Computed values

formula, space group, case, method, remark, result
an adatom of Mn on free-standing monolayer 2H-WSe2, -, -, dielectric-dependent range-separated hybrid r2SCAN, -, q at EF = E_VBM + Eg/2 1 e; largest stable q (signed) 1 e; minimum stable charge state 0.00 e
zinc-blende InP, F-43m, "Se-for-P substitution neighboring a P-site vacancy, charge +1, spin 1/2, about C1 symmetry, nucleus: In with 2 P at 2.62 to 2.70 Å, 1 Se at 3.10 Å and 2 In at 3.14 to 3.29 Å, 3.14 Å from the atom with the most spin", PBEsol on HSE06 geometries, this charge is never the stable one; the isotropic part lacks core polarization, ¹¹⁵In isotropic hyperfine constant -183 MHz; anisotropic ¹¹⁵In hyperfine interaction constant b (A∥ = a + 2b) 51.0 MHz
Ir(hfac)(CO)2 adsorbed on Ir(211) precovered with 2.2 Si per nm², -, "1.82 nm² cell, hfac: hexafluoroacetylacetonate", rev-vdW-DF2, this method missed its lab check on clean surfaces, Ead (negative = bound) -3.42 eV
the aqueous oxidation of the Ge-Si bond of Ge(SiH3)2(OH)-SiH3 (a cluster model of SiGe) by H2O2, -, "3 further explicit waters, etchant at 1 mol/L, multistep oxidation", r2SCAN-D4/SMD//B3LYP-D4, "this method missed its lab check; in ωB97M-V/SMD it lies below a neighboring minimum, so is no barrier from that side", "free energy of TS1 with respect to the isolated reactants at 25 °C (Si–O formation with 2 H transfers) 59.1 kJ/mol; relative free energy of the second transition structure (H transfer) at 25 °C, with the sum of the isolated reactants set to zero 59.6 kJ/mol"
"aqueous cleavage of the Si-O bond of SiF-O at a corner of the cube Si8O12, whose other corners bear H (a cluster model of SiO2) by acid hydrolysis with H3O⁺", -, "3 additional explicit water molecules, 1 M etchant, associative mechanism", ωB97M-V/SMD//B3LYP-D4, "this method missed its lab check; probably too high, as the hydronium must stay beside the bond", "ΔGRC relative to isolated reactants (T = 25 °C) 42.5 kJ/mol; G(TS1) − G(separated reactants) for Si–O formation at 25 °C 102.8 kJ/mol; ΔG(INT) vs. separated reactants (adduct, 25 °C) 99.5 kJ/mol; G(TS2) − ΣG(isolated reactants) for Si–O bond breaking with 2 H transfers at 25 °C 107.1 kJ/mol; product-complex free energy at 25 °C, referenced to the free reactants 48.4 kJ/mol"
the gas-phase protolysis Rh(C2H4)2Cp + CH3SH → Rh(C2H4)2(CH3S) + CpH, -, -, ωB97M-V//ωB97X-D3(BJ), this method missed its lab check on transition metals' reaction enthalpies, reaction enthalpy ΔHr (298 K) 118.3 kJ/mol; ΔGr at 1 bar and 100 °C 115.4 kJ/mol; ΔGr at 1 bar and 200 °C 114.6 kJ/mol; ΔGr at 1 bar and 300 °C 113.9 kJ/mol; ΔGr at 1 bar and 400 °C 113.3 kJ/mol
layered hexagonal (held flat) AlN with Mg on 8.33% of the cation sites and Ge on 8.33% of the cation sites, -, "stress-free, one quasi-random Al40Mg4Ge4N48 cell", DFT-PBEsol, not checked against measurements, cell length a 3.322 Å; lattice parameter c 4.186 Å
SiH₂Cl₂* → SiHCl₂* + H* on Si-terminated C54-TiSi₂(111) with 15.4 F/nm² preadsorbed, -, 1.36 nm² of surface per periodic cell, harmonic transition-state theory on RPBE//rev-vdW-DF2, "the layer has a lower arrangement that the search missed; the surface itself rearranges; counts from the reactant's rearranged layer; may include a further rebuilding of the surface; may be too fast, as any rise to the separated fragments isn't counted", "log10 of the reactive uptake coefficient at 300 °C, excluding site blocking by the layer -24.5"
"hydroxylated α-cristobalite SiO₂(101) (single silanols, 4.9 OH/nm²)", -, "band of the skeletal bend at N bonded to two C and Hf (mixed with the skeletal bend at Hf bonded to three N and two O; the 2nd highest in wavenumber of 3 such; 2 modes per cell) at the reacting site after the step O-H* + Hf(NEt2)4 → O-Hf(NEt2)3* + HNEt2, cell covering 1.6 square nanometres", DFT-PBEsol, "such values missed their lab check in r2SCAN+rVV10; the product may have lower forms; less sure, as it couples to atoms that were held", harmonic band position averaged over modes with intensities as weights 465 cm⁻¹
self-trapped holes (a peroxide at charge +2) in amorphous Ga-Zn oxide (Ga:Zn = 2:1), -, "on atoms within a few Å of an O site at the VBM, initially bonded to Ga (1.82 Å), Zn (1.85 Å) and Zn (1.91 Å)", HSE06 (relaxed in HSE06), "a learned potential made the glass; not checked against measurements, and a related check on crystals missed; one site in one model", effective correlation energy U_eff -0.71 eV
bare monoclinic ZrO2(-111), -, "surface Zr atom (bonded to 6 O, and to I of the adsorbate; 1.3 Å below the adsorbate-free surface's top heavy atom) beside reacted HI (split into I (on Zr) and H (on O)), coverage 0.75 per nm²", PBEsol ΔSCF on r2SCAN+rVV10 geometries, "its lab check passed, but had no case like this; its calibration, in a metal, may not carry over; other products may be lower; less sure for a transition metal in a compound", "Zr 3d5/2 core ionization energy (relative to the vacuum level of the surface with no adsorbate, calibrated using one experimental peak) 186.37 eV"
wurtzite OZn, P6₃mc, "Cu-for-Zn substitution neighboring a Na-for-Zn substitution, charge -1, spin 1/2, about Cs symmetry, nucleus: Cu with 4 O at 1.86 to 2.00 Å, part of the defect and with the most spin", DFT-HSE06, "transition-metal guests' couplings missed their lab check; the orbital term is left out, and may be large", axial hyperfine parameter b of copper-63 (A∥ = a_iso + 2b) 251 MHz
clean GaAs (111)B substrate with the (2×2) surface structure, -, "neutral Se atom on As's site, cell cross-section 1.66 nm² parallel to the surface", RPBE//r2SCAN+rVV10, r2SCAN+rVV10 missed its lab check, surface segregation energy from the fifth atomic layer to a threefold site (negative if favourable) -0.45 eV
amorphous 1:1:2 indium-gallium-zinc oxide, -, "Zn atom (bonded to 4 O; 3.30 Å from the defect) at an O vacancy holding two H (charge 0; as two H on metals; the missing O was bonded to 1 Ga and 2 Zn; nearest metals Ga at 1.9 Å, Zn at 1.9 Å, Zn at 2.1 Å, Zn at 3.1 Å and Ga at 3.3 Å)", DFT-r2SCAN, not checked against measurements; a learned potential made the glass; with the core hole its sign may differ, initial-state Zn 1s core-level binding energy shift relative to the Zn average in the defect-free film -0.25 eV; initial-state Zn 1s core-level binding energy shift relative to the same atom in the defect-free structure -0.01 eV
gas-phase dissociative electron attachment e⁻ + Sc(OH)(OiPr)2 → Sc(OH)(OiPr) + OiPr⁻, -, -, B2GP-PLYP-D3(BJ)//ωB97X-D3(BJ), not checked against measurements, 0 K thermochemical threshold energy 3.28 eV
single SnS₂ sheet placed on a single polar sheet of CuGaP₂Se₆, -, "√3×√3 overlayer rotated by 30° on a 1×1 polar layer strained to match it, the polar layer's out-of-plane polarization pointing into SnS₂, which sits on the side holding the Cu", r2SCAN+rVV10, not checked against measurements, "valence band maximum relative to the vacuum above, at Γ in the supercell's folded zone -5.786 eV; proportion of the valence-band-edge state localised in layer 1 from the bottom 100 %; proportion of the valence-band-edge state localised in layer 2 from the bottom 0.00 %; conduction band minimum relative to the vacuum above, at M in the supercell's folded zone -5.140 eV; layer 1 contribution to the CBM (layers counted from the bottom) 5 %; layer 2 contribution to the CBM (layers counted from the bottom) 95 %"
Si(100)-2×1 slab with the dangling bond of every dimer atom saturated by one H, -, "reaction Si-H* + La(iPrCp)3 → Si-La(iPrCp)2* + iPrCpH (ligand exchange on a hydrogen-ended surface), calculated in a cell of 1.18 square nanometers", HSE06-D3(BJ)//r2SCAN+rVV10, not checked against measurements, "reactant adsorption energy (negative if bound) -1.18 eV; reaction energy with reactants and products at infinite separation 0.36 eV; ΔE_rxn (separated reactants → separated products, best site found) 0.22 eV; reaction energy ΔEr before product desorption, referenced to the separated reactants -0.15 eV; ΔE for desorption of the volatile product 0.51 eV"
the reaction Co(CH3CH(CH3)NCHCNCH(CH3)CH3)(iPr-dad)* → Co(iPr-dad)* + CH3CH(CH3)NCHCNCH(CH3)CH3* on Co/Si-terminated CoSi2(110), -, "iPr-dad: 1,4-diisopropyl-1,4-diazabutadiene", harmonic transition-state theory on rev-vdW-DF2, this method missed its lab check on barriers, "200 °C forward rate constant, log10(k/s⁻¹) 4.5; 300 °C forward rate constant, log10(k/s⁻¹) 5.9; 400 °C forward rate constant, log10(k/s⁻¹) 6.9; log10 of the backward rate constant in site⁻¹ s⁻¹ at 300 °C and unit coverages -13.0"
an α-In2Se3-type monolayer of In2S2Se (S-In-Se-In-S from the bottom), -, "uniform polarization reversal at fixed lattice, at the transition state", r2SCAN+rVV10, not checked against measurements, longest In–Se bond distance at the 6-coordinate In site 2.99 Å
2H-AlN, -, "Ge-for-Al substitution neighboring a N interstitial, charge +1, spin 1/2, about Cs symmetry, nucleus: N with 1 N at 1.34 Å, 1 Ge at 1.83 Å and 1 Al at 1.88 Å, part of the defect and with the most spin", DFT-HSE06, -, PAW-sphere p spin population of the atom 0.378 electrons
As dangling bond (backed by two Ga and one In) with O in place of the As near the interface of Al2O3 on In0.5Ga0.5As(110), -, "d = 1.0 Å from interface 2 into In₀.₅Ga₀.₅As, lower In₀.₅Ga₀.₅As(110)/Al₂O₃ interface", HISS, one site in one model; shallow levels aren't counted; the defect moves or rebonds away from this site; a nearby site is lower; a lower state of another sort isn't counted; includes a wider rearrangement of the stack, lowest-energy charge state with the Fermi level at the In₀.₅Ga₀.₅As valence band edge 0.00 e; stable charge state for the Fermi level at the In₀.₅Ga₀.₅As conduction band minimum -2 e
glassy GeS₂, -, "reaction S-S + NH3 → S-NH2 + H-S of one molecule with one S-S bond, at one 2.06 Å bond picked as typical, with the attacked S bonded to 1 S and 1 Ge, and the leaving S to 1 S and 1 Ge at an angle of 94° to the bond, in the product", r2SCAN+rVV10, a learned potential made the glass, distance of the leaving S from the S under attack 3.18 Å; S–N_mol distance at the attacked S 1.71 Å; r(N_mol···H_transferred) 4.21 Å; d(S_leaving–H_transferred) 1.35 Å
non-crystalline InGaZnO₄, -, "O vacancy with one H 2.9 Å away (charge 0; as H on metal; the missing O was bonded to 3 In and 1 Ga; the metals nearest to the vacant site are In at 1.8 Å, In at 2.2 Å, Ga at 2.2 Å, In at 3.4 Å and In at 3.6 Å)", LAK on r2SCAN geometries, not checked against measurements; a learned potential made the glass; it may ionize in a larger cell; this form is never the stable one in HSE06, "rms width of the whole ESR spectrum from In, Ga and H hyperfine coupling 235.7 mT; rms EPR linewidth ΔB_rms (whole pattern, In, Ga and H hyperfine structure, top-contributing nucleus left out) 143.2 mT; spin-density participation ratio normalised to a cell of about 170 atoms 0.063"
grain-boundary diffusion of Ti along the Σ11 (113)[1-10] symmetric tilt boundary of fcc Al, -, -, DFT-r2SCAN, this method missed its lab check, ΔE_sub of Ti relative to the most stable Ti state there 0.00 eV; relative stability of the Ti_Al–V_Al pair (energy above the most stable Ti state there) 0.59 eV; energy of interstitial or interstitialcy Ti above the most favourable Ti configuration there 1.79 eV